At the r²SCAN+rVV10 level, amorphous Si₀.₄₂Ti₀.₂₅Al₀.₂₃B₀.₁O₁.₈₃₅ (remark: a learned potential made the glass) shows a mass density of 2.626 g cm⁻³, a Young's modulus E of 67.8 GPa, a mean cationic coordination number ⟨CN⟩ of 4.14, an average bond length of 1.704 Å and a formation energy per atom (E_form) of -3.02 eV atom⁻¹.